DFT results

* Sr2LaTaO6 (space group P21/c): r²SCAN heat of formation -3.37 eV per atom
* Ba2SnBr6 (space group P-3m1): r2SCAN+rVV10 mean atomic volume 38.7 Å³/atom
* Ag3PSe4 (space group Pmn21): r²SCAN magnetic moment per atom 0.00 μB per atom
* Nb2Ni3CdSn3 (space group Imm2): r²SCAN crystallographic density D_x 8.42 g/cm3, energy above the convex hull of competing phases 0 meV atom⁻¹, cohesive energy of the solid 4.44 eV per atom
* LaAu2Ga (space group Cmcm): PBE crystallographic density D_x 11.46 g/cm3, cohesive energy of the solid 3.95 eV per atom, Fermi-level density of states 0.54 per eV per atom
* K3TlP2 (space group Ibam): r2SCAN+rVV10 magnetic moment per atom 0.00 μB per atom
* Na2NiF4 (space group P2_1/c), element: Na: r2SCAN+U mean binding energy of sodium in the compound 5.96 eV per atom, V_avg for 100% Na extraction 5.96 V, volume expansion on Na insertion, relative to the empty host 52.7 %, decomposition energy after full sodium extraction (negative if stable) 96 meV atom⁻¹, gravimetric energy density as a cathode for Na-ion batteries 1770 Wh/kg
* cubic Laves phase LuAl2 (space group Fd-3m): r²SCAN crystallographic density D_x 6.65 g/cm3, cohesive energy of the solid 4.38 eV per atom, Fermi-level density of states 0.56 per eV per atom; vs measured: density 6.552 g/cm³ (X-ray density)
* MnTiBr5 (space group Cm): r2SCAN+U+rVV10 (remark: the magnetic order is undecided) maximum on-site magnetic moment 4.48 μ_B, saturation magnetisation μ_0M_s 0.36 T, FM stabilisation energy against the most favourable competing order 0.4 meV per magnetic atom
* Ba2PaP3 (space group C2/m): r2SCAN+rVV10 mean atomic volume 29.7 Å³/atom
* MnSbF8 (space group C2/m): r2SCAN+U+rVV10 maximum on-site magnetic moment 3.17 μ_B, saturation magnetisation μ_0M_s 0.00 T, FM stabilisation energy against the most favourable competing order -1 meV per magnetic atom
* Mn3Au11 (space group C2/m): r²SCAN heat of formation -0.21 eV per atom